DFT results

1. dissociation of adsorbed RuOF$_{4}$ into adsorbed RuOF$_{3}$ and F on CH$_{3}$-precovered Ru(0001) (5.9 CH$_{3}$ per nm²), 1.02 nm² of surface per periodic cell: RPBE//rev-vdW-DF2 (remark: the saddle has no imaginary mode on a rigid slab; any barrier to entering the layer is left out) transition-state level on the energy profile, with the gas-phase reactant as zero -1.91 eV
2. the reaction MoCp(CO)2(NO)* → MoCp(CO)(NO)* + CO* on Mo(321) precovered with 10.8 NH per nm², 1.67 nm² cell: r²SCAN+rVV10//rev-vdW-DF2 (remark: the same calculation in rev-vdW-DF2 missed its lab check on clean surfaces' barriers; the saddle has no imaginary mode on a rigid slab; an earlier saddle may be higher; the top lies below the separated reactants or products) transition-state level on the energy profile, with the gas-phase reactant as zero -2.40 eV
3. the reaction Rh(Me-amd)(CO)2* → Rh(Me-amd)(CO)* + CO* on Rh(111) precovered with 10.2 Si per nm², 1.57 nm² cell, Me-amd: N,N'-dimethylacetamidinate: r²SCAN+rVV10//rev-vdW-DF2 (remark: the same calculation in rev-vdW-DF2 missed its lab check on clean surfaces' barriers; the barrier may be too high, as the path starts above the reactants' lowest state; the slab's lower magnetic state isn't used) transition-state level on the energy profile, with the gas-phase reactant as zero -3.23 eV